formula  space group  system  functional  remark  result
α-cristobalite SiO2(101) slab with single (Q3) silanols at a coverage of 4.9 nm⁻²  -  O atom (in C2H8HfInO3; bonded to H and Hf; accepting an H bond from O) of the adsorbed product of the step Hf-O-H* + InMe3 → Hf-O-InMe2* + CH4 (earlier: HfCl4 binds at O-H and loses Cl as HCl, then H2O replaces the grafted group's Cl with OH, releasing HCl (three times)), adsorbed at a surface density of 0.61 × 10¹⁴ per cm²  r²SCAN ΔSCF on r²SCAN+rVV10 geometries  its lab check passed, but had no case like this; the product may have lower forms  binding energy E_b of the oxygen 1s level with respect to the vacuum level of the surface without adsorbates (calibrated to one measured line) 537.68 eV; O 1s core-level shift with respect to the substrate line -0.29 eV; initial-state component of the O 1s binding energy shift with respect to the substrate line -0.24 eV; final-state contribution to the O 1s core-level shift relative to the substrate peak -0.05 eV
Re at the Σ17 (530)[001] STGB in bcc Mo  -  area per solute atom of 0.87 nm²  DFT-PBEsol  only its sign in r2SCAN was checked against measurements  solute-induced change in the work of separation per solute atom in the Rice-Wang model, lowest-energy site on either fracture surface (negative = embrittling) 0.28 eV
substrate-free ZrO2 film 3 cation layers thick, cut parallel to the (201) plane of the antipolar Pbca crystal  -  hkl relative to a 10.1 Å × 5.3 Å × 5.1 Å cell, unpassivated  r²SCAN+rVV10  not checked against measurements; the film left that phase as it relaxed, and what it became depends on the search  layer-averaged cation Bader charge (cation layer 1 from the surface, mean of top and bottom) 2.60 e; layer-averaged cation Bader charge (cation layer 2 from the surface, mean of top and bottom) 2.65 e
gaseous RuCl(NH2)  -  name: amidochlororuthenium  ωB97M-V//ωB97X-D3(BJ)  not checked against measurements  adiabatic ionization potential 8.52 eV; vertical electron affinity (VEA) 1.85 eV; adiabatic electron affinity 1.95 eV
gas-phase reaction MgCp(iPr) → MgCp + iPr  -  -  ωB97M(2)//PBE0-D3(BJ)  not checked against measurements  bond dissociation energy at 298 K (as an enthalpy) 214.5 kJ mol⁻¹
cubic BAs  F-43m, #216  Zr atom occupying a B lattice site, Zr relaxes away from the ideal site, net defect charge +1, phonon scattering by carriers not included  r²SCAN + T-matrix and Boltzmann transport  this method missed its lab check on dopants that give free carriers; rough, as it's largely extrapolated to long waves  κ_lat(300 K) at a defect concentration of 1×10²¹ cm⁻³ 35.0 W/m·K
Hf/o-Hf0.5Zr0.5O2/Hf stack in short circuit ((001)-oriented Pca2_1 film, (0001)-oriented metal)  -  8 cation monolayers, chemically ordered, hcp Hf epitaxially strained to the ferroelectric, atomically sharp interfaces, monodomain, P referenced to the Fm-3m fluorite phase  r²SCAN+rVV10  not checked against measurements  mean cation–anion relative polar displacement along the plane normal in the bulk 0.29 angstrom
GaN in the NaCl (B1) structure containing 33.3% magnesium and 16.7% niobium on the metal sites  -  stress-free, Ga24Mg16Nb8N48 SQS supercell, one configuration  HSE06 on r²SCAN+rVV10 geometries  this method missed its lab check  calculated band gap (counting any defect levels) 2.27 eV
tetragonal CuAl2  I4/mcm, #140  randomly distributed O interstitials, concentration of 6.2 per 100 host sites  LDA on PBEsol geometries  -  DOS at E_F 0.29 states/(eV atom)
aqueous cleavage of the Zn-O bond of Zn(OH)(H2O)2-OZn(OH)(H2O)2 (a cluster model of an oxide of In, Ga, Zn or Sn, such as IGZO or ITO) by oxalic acid  -  3 additional explicit water molecules, 1 M etchant, pathway in which the metal first binds the incoming group  ωB97M-V/SMD//B3LYP-D4  this method missed its lab check; the metal has fewer neighbors than in many solids, so may react far more easily than its film; the metal may hold too few waters; ωB97M-V's barriers on metals are below measured ones; forms with a further bridge, which can be much lower, were left out  gas-phase electronic energy component of the Gibbs free energy of activation at 25 °C 18.5 kJ mol⁻¹; continuum solvation correction ΔΔG_solv to the free-energy barrier at 25 °C 17.4 kJ mol⁻¹; ΔZPE‡ at 25 °C -6.0 kJ mol⁻¹; thermal enthalpy contribution to ΔG‡ at 25 °C -1.4 kJ mol⁻¹; entropic component of the activation free energy (−TΔS, 25 °C) 0.5 kJ mol⁻¹
gas-phase reaction BH2N(C(CH3)(NCH3))(CH3) → BH2N(C(CH3)(N))(CH3) + CH3  -  -  ωB97M(2)//PBE0-D3(BJ)  not checked against measurements  enthalpy change for the reaction at 298 K 319.0 kJ mol⁻¹
gaseous MgHCl⁺  -  doublet, cation of: chlorohydridomagnesium  ωB97X-D3(BJ)  -  Hirshfeld atomic charge of Mg 1.03 e; Hirshfeld atomic charge of H 0.20 e; Hirshfeld atomic charge of Cl -0.23 e; net Hirshfeld spin population at the Mg site 0.18; net Hirshfeld spin population at the H site 0.79; net Hirshfeld spin population at the Cl site 0.02